1. amorphous phase of In-Ga-Zn-O with 2:1:1 cation stoichiometry, Zn atom (bonded to 4 O; 3.56 Å from the defect) at an O vacancy (charge +2; the missing O was bonded to 2 In and 2 Ga; nearest metals In at 2.2 Å, In at 2.5 Å, Ga at 2.5 Å, Ga at 2.6 Å and In at 3.0 Å): HSE06 on r²SCAN geometries (remark: such values missed their lab check; a learned potential made the glass; includes a lasting rearrangement of the glass) ⁶⁷Zn NQCC (C_Q) 14.4 MHz
2. H-passivated Si(100)-2×1 surface made up of H–Si–Si–H dimers, band of the C-H stretch of CH2 bonded to C and N (the higher in wavenumber of 2 such; one mode per cell) at the reacting site after the step Si-H* + Hf(NEtMe)4 → Si-NEtMe* + HfH(NEtMe)3, cell covering 1.2 square nanometres: rev-vdW-DF2 (remark: the product may have lower forms) ⟨d⟩ of the stretching bonds 1.108 Å
3. tetragonal TiAl3 (#139), F_i diffusion, at the highest-energy saddle point for 3D diffusion, F coordinated by 1 Al and 2 Ti: DFT (r2SCAN) (remark: rough, from a coarse k-mesh) trace of the relaxation volume tensor 12.6 Å^3
4. a-Ga-Zn-O (cation ratio Ga:Zn = 1:1), O vacancy (charge +1; the missing O was bonded to 1 Ga and 3 Zn; nearest metals Ga at 1.8 Å, Zn at 2.1 Å, Zn at 2.7 Å, Ga at 2.8 Å and Zn at 3.1 Å): hybrid DFT (HSE06) (remark: not checked against measurements; a learned potential made the glass) ΔE vs. the mean of the q+1 and q−1 charge states (state q never stable if ΔE > 0) 0.59 eV
5. the gas-phase reaction WO2Cl2 → WOCl2 + O: a collision-limit estimate on r²SCAN-D4//PBE0-D3(BJ) with Lindemann falloff (remark: not checked against measurements; a ground state's spin is unsure) log₁₀ kub (s⁻¹), upper bound at T = 300 °C and p(N2) = 100 Pa -46.0
6. reaction Al(N(CH3)2)3* + Ti(N(CH3)2)2Cl2* → Al(N(CH3)2)3Cl* + Ti(N(CH3)2)2Cl* on Al-terminated γ-TiAl(110): rev-vdW-DF2 (remark: this method missed its lab check) activation barrier from reactants adsorbed at infinite separation 1.57 eV
7. the gas-phase reaction NbBr5 + H2O → NbBr4(OH) + HBr: transition-state theory on ωB97M(2)//PBE0-D3(BJ) (remark: not checked against measurements; the barrier from the reactants' complex may be much higher) log10 of the pseudo-first-order rate constant in s⁻¹ at 100 Pa of co-reactant and 200 °C 0.0, log10 of the pseudo-first-order rate constant in s⁻¹ at 100 Pa of co-reactant and 300 °C 0.5, log10 of the pseudo-first-order rate constant in s⁻¹ at 100 Pa of co-reactant and 400 °C 0.8
8. InGaZnO4 quenched into the amorphous state at 3 K ps⁻¹, In atom (bonded to 5 O and 1 H; to 6 O without the defect; 1.96 Å from the defect) at an O vacancy holding one H (charge +1; as H on metal; the missing O was bonded to 2 Ga and 1 Zn; nearest metals Ga at 1.8 Å, Ga at 2.0 Å, Zn at 2.7 Å, Zn at 2.9 Å and Zn at 3.2 Å): LAK on r²SCAN geometries (remark: such values missed their lab check, which had only other elements; a learned potential made the glass) ¹¹⁵In quadrupole coupling C_Q (eQV_zz/h) -154 MHz
9. a-SiO2 (1.4 free OH nm⁻²), etch step (*O)3Si(OH) + HF(g) → (*O)2SiF(OH) + *OH (HF breaking the Si-O back bond, with a neighbouring group of the surface as the proton's relay), initial coordination shell of the reacting Si: 4 O at 1.62, 1.63, 1.65 and 1.66 Å, scissile bond 1.63 Å, supercell area 1.45 nm²: transition-state theory on r²SCAN+rVV10 (remark: this method missed its lab check on barriers; one patch of a glass that a learned potential made; one site of one small amorphous model; other bonds change too; the surface is metastable, as it has a lower form) log10 of the elementary-step rate per free surface site in s⁻¹ from the gas at p = 1 Torr and T = 25 °C -13.2, log10 of the elementary-step rate per free surface site in s⁻¹ from the gas at p = 1 Torr and T = 250 °C -6.6, log10 of the elementary-step rate per free surface site in s⁻¹ from the gas at p = 1 Torr and T = 600 °C -3.1, log10 of the elementary-step rate constant in s⁻¹ from the adsorbed state at T = 25 °C -10.2, log10 of the elementary-step rate constant in s⁻¹ from the adsorbed state at T = 250 °C -0.7, log10 of the elementary-step rate constant in s⁻¹ from the adsorbed state at T = 600 °C 4.3
10. the gas-phase dissociative ionization e⁻ + GeN → Ge + N⁺ + 2 e⁻, parent molecule: germanium mononitride: r²SCAN-D4//ωB97X-D3(BJ) (remark: not checked against measurements; an atom's spin-orbit lowering may be too small) thermodynamic threshold (T = 0 K) 18.30 eV
11. HfI3 adsorbed on Si-terminated HfSi(210) (axes b < c < a): detailed balance with unit sticking on rev-vdW-DF2 (remark: this method missed its lab check on binding energies) log10 of the rate constant for desorption in s⁻¹ at 200 °C -28.6, log10 of the rate constant for desorption in s⁻¹ at 300 °C -20.5, log10 of the rate constant for desorption in s⁻¹ at 400 °C -14.8
12. the aqueous oxidation of the Ge-Sn bond of GeF3-SnH3 (a cluster model of GeSn) by H2O2, 3 further explicit waters, etchant at 1 mol/L, multistep oxidation: PBE0-D3(BJ)/SMD//B3LYP-D4 (remark: this method missed its lab check; the vibrations don't confirm a saddle) Gibbs free energy of the first transition state (Sn-O bond formation) relative to the separated reactants at 25 °C 41.8 kJ/mol
13. missing Si atom close to the Si4O5N2/Si(001) heterointerface, in Si, 5.0 Å from interface 2, site coordinated by 4 Si, EF at the Si VBM, chemical potential referenced to Si: hybrid DFT (HSE06) (remark: one site in one model; the carrier is trapped on other atoms nearby; not checked against measurements) E_f (q = -2) 4.77 eV
14. non-crystalline AlN, one H2 molecule: transition-state theory on r²SCAN+rVV10 (remark: not checked against measurements; a learned potential made the glass; for the intact gas, which may also react with the glass; may be too low, as a cell with no path isn't counted; uncertain by an order of magnitude or more; a real film may be far more permeable) log10 of the permeability coefficient in mol/(m·s·Pa) at infinite dilution and 25 °C, median over 4 simulation cells -87.2, log10 of the permeability coefficient in mol/(m·s·Pa) at infinite dilution and 200 °C, median over 4 simulation cells -60.0, log10 of the permeability coefficient in mol/(m·s·Pa) at infinite dilution and 400 °C, median over 4 simulation cells -46.3
15. monoclinic HfO2, H–N complex (H_i–N_i), net spin moment: 1 μB for charge +3, 0 μB for charge +2, metastable defect configuration for charge +2: DD-r²SCAN (remark: the pair isn't bound at some charges; the host also self-traps holes; such values missed their lab check) Eem for hole capture at q = +2 (vertical, if radiative) 0.38 eV, vertical optical ionization energy, hole to the valence band, initial charge state +3 4.40 eV
16. H2O surface species on tetragonal MoSi2(110) with Mo and Si in the outermost layer: r²SCAN+rVV10//rev-vdW-DF2 (remark: the same calculation in rev-vdW-DF2 missed its lab check) binding energy to the surface (negative if bound) -0.81 eV